DFT results

Calculations on Ru at the coincidence interface of Mo(110) with TiN(001) (one solute atom per 0.84 nm², matched at 12:10 surface cells, rotated by 26.2°, TiN strained by -1.9% and -4.1%) with r²SCAN (remark: not checked against measurements; an idealized interface, with no sites tried inside the TiN; the fracture surfaces are metastable) yield a free-surface segregation energy of a solute from a substitutional site in bulk Mo to the Mo fracture surface (negative if bound) of -1.11 eV.
With r²SCAN, we obtain for Re at the Σ13 (510)[001] symmetric tilt grain boundary in bcc Mo (one impurity atom per 0.76 nm²) (remark: not checked against measurements) a solute segregation energy at the fracture surface, lowest-energy site of both surfaces, relative to a substitutional site in bulk Mo (negative means attraction to the surface) of -0.12 eV.
Calculations on nickel at the coincidence-lattice interface of molybdenum (110) with the oxygen-terminated (0001) face of α-quartz SiO2 (areal solute density 1/1.19 nm⁻², commensurate 17:6 surface cells, θ = 4.7°, ε(SiO2) = -0.9%, -4.3%) with r²SCAN (remark: not checked against measurements; an idealized interface, with no sites tried inside the SiO2; the partner has distorted; the conductor would break within itself first; the fracture surfaces are metastable; the bare oxygen-rich face may have a lower form) yield a free-surface segregation energy of a solute from a substitutional site in bulk Mo to the Mo fracture surface (negative if bound) of -2.32 eV.
Calculations on sulfur at the coincidence-lattice interface between Mo(110) and the Si-terminated (111) face of cubic 3C-SiC (areal solute density 1/0.84 nm⁻², commensurate 6:5 surface cells, θ = 19.5°, ε(SiC) = 2.3%, 0.2%) with r²SCAN (remark: not checked against measurements; an idealized interface, with no sites tried inside the SiC) yield a free-surface segregation energy of a solute from a substitutional site in bulk Mo to the Mo fracture surface (negative if bound) of -4.71 eV.
Calculations on Mn at the coincidence interface of Mo(110) with bcc Ta(110) (one solute atom per 0.63 nm², matched at 9:8 surface cells, rotated by 19.5°, Ta strained by 1.1% and 1.1%) with r²SCAN (remark: not checked against measurements; an idealized interface, with no sites tried inside the Ta; an atom of the conductor has entered the other material) yield a surface segregation energy of the solute at the Ta fracture surface relative to a substitutional site in bulk Mo (negative = favorable) of -1.38 eV.
Calculations on Ti at the coincidence interface of Mo(110) with N-terminated wurtzite AlN(000-1) (one solute atom per 0.84 nm², matched at 6:5 surface cells, rotated by 19.5°, AlN strained by 1.4% and -0.6%) with r²SCAN (remark: not checked against measurements; an idealized interface, with no sites tried inside the AlN) yield a free-surface segregation energy of a solute from a substitutional site in bulk Mo to the Mo fracture surface (negative if bound) of -0.08 eV.
With r²SCAN, we obtain for silicon at the coincidence-lattice interface of molybdenum (110) with the (0001) face of β-phase Si3N4 (areal solute density 1/1.05 nm⁻², commensurate 15:2 surface cells, θ = 19.5°, ε(Si3N4) = 3.6%, 1.5%) (remark: not checked against measurements; an idealized interface, with no sites tried inside the Si3N4; the fracture surfaces are metastable) a free-surface segregation energy of a solute from a substitutional site in bulk Mo to the Mo fracture surface (negative if bound) of -1.21 eV.
Calculations on Cl at the coincidence interface of Mo(110) with Ti(0001) (one solute atom per 1.05 nm², matched at 15:14 surface cells, rotated by 0.4°, Ti strained by 1.4% and -0.6%) with r²SCAN (remark: not checked against measurements; an idealized interface, with no sites tried inside the Ti; the partner has distorted; a lower, rearranged form isn't counted; the host has moments that may be an artifact) yield a free-surface segregation energy of a solute from a substitutional site in bulk Mo to the Mo fracture surface (negative if bound) of -6.29 eV.
With r²SCAN, we obtain for fluorine at the coincidence-lattice interface of molybdenum (110) with the nitrogen-terminated (0001) face of WC-type TaN (areal solute density 1/1.05 nm⁻², commensurate 15:14 surface cells, θ = 0.4°, ε(TaN) = 1.4%, -0.7%) (remark: not checked against measurements; an idealized interface, with no sites tried inside the TaN; the fracture surfaces are metastable; the host has moments that may be an artifact) an E_seg,FS (solute, bulk Mo substitutional site to TaN fracture surface, negative if bound) of -6.70 eV.